Computed values

According to r²SCAN+rVV10, La2Se3 [Pnma] (at 600 K) has a wavenumber below which modes carry 50% of the heat in a polycrystal with 100 nm grains of 56 cm⁻¹ and a wavenumber below which modes carry 90% of the heat in a polycrystal with 100 nm grains of 124 cm⁻¹.
According to DFT-r2SCAN, AgB$_{3}$O$_{5}$ [Pna2$_{1}$] (remark: signs depend on the cell's orientation) has a SHG coefficient d$_{31}$ of -1.43 pm/V, a SHG coefficient d$_{33}$ of -0.93 pm/V and a SHG coefficient d$_{32}$ of 0.75 pm/V.
At the DFT-HSE06 level, OsOCl$_{2}$ [Immm] shows a high-frequency dielectric constant of 13.1, a refractive index n of 3.61, an optical birefringence of 3.498, a reflectance in the transparent region below the gap of 0.321 and an α$_{e}$ of 13.9 Å³ per formula unit.
According to r²SCAN+rVV10, Ba$_{6}$IrP$_{2}$Br$_{3}$ [C2/m] (temperature: 300 K) has a wavenumber below which modes carry 50% of the heat in a polycrystal with 100 nm grains of 43 cm⁻¹ and a wavenumber below which modes carry 90% of the heat in a polycrystal with 100 nm grains of 92 cm⁻¹.
According to r²SCAN and r²SCAN+rVV10, Si$_{2}$SeS$_{3}$ [Cm] has a highest polar LO phonon frequency of 606 cm⁻¹.
At the r²SCAN+rVV10 level, Sr$_{2}$CuO$_{2}$I$_{2}$ [I4/mmm] (temperature: 300 K) shows a lattice thermal conductivity (k$_{L}$) of 3.4 W m⁻¹ K⁻¹, a κ$_{L}$ (isotopically pure) of 3.4 W m⁻¹ K⁻¹, a polycrystalline lattice thermal conductivity (100 nm grain size) of 2.4 W m⁻¹ K⁻¹, a thermal diffusivity due to phonons of 2.0 mm²/s, a C$_{V}$ of 1.66 MJ/(m³ K) and a heat-capacity-weighted anharmonic linewidth (% of frequency) of 2.9.
According to DFT-r2SCAN, Ti$_{2}$InN MAX phase (temperature: 300 K) has a size of cubic forces relative to harmonic forces in per cent for classical thermal motion of 14, a percent of heat-carrying phonon scattering due to four-phonon processes of 7 and a percent of lattice heat conduction due to interband phonon tunneling of 0.00.
According to DFT-r2SCAN, Ca$_{3}$Sc$_{2}$(SeO$_{3}$)$_{6}$ [R$\bar{3}$c] (temperature: 600 K) has an a-axis lattice thermal conductivity of 1.2 W m⁻¹ K⁻¹, a b-direction phonon thermal conductivity k$_{ph}$ of 1.2 W m⁻¹ K⁻¹ and a phonon thermal conductivity parallel to c of 0.87 W m⁻¹ K⁻¹.